Crystal  Symmetry  Case  Method  Remark  Result
Bi1 O6 Sr3  R$\bar{3}$, #148  neutral antisite strontium on the bismuth sublattice (site 2 of 2), supercell size: 40 atoms  DFT (PBEsol)  -  D(E) averaged from about 0.4 eV below to about 0.4 eV above E$_{F}$ 1.115 states/eV per atom
Ag2 In1  P$\bar{6}$2m, #189  -  OFR2  doubtful: the k-mesh, or the interpolation on it, may be too coarse  D(E) averaged from about 0.4 eV below to about 0.4 eV above E$_{F}$ 0.282 states/eV per atom
Mn1 Pt9 Sc2  P4/mmm, #123  neutral antisite manganese on the scandium sublattice, supercell size: 24 atoms  EV93  -  D(E) averaged from about 0.4 eV below to about 0.4 eV above E$_{F}$ 0.723 states/eV per atom; spin polarisation of the electronic states near the Fermi level 18.70 %; net μ$_{spin}$ per cell 12.53 Bohr magnetons; largest local magnetic moment (spin contribution) 3.838 Bohr magnetons
Hf2 N6 Ti3 Zr1  P3m1, #156  -  HISS  -  D(E) averaged from about 0.4 eV below to about 0.4 eV above E$_{F}$ 0.220 states/eV per atom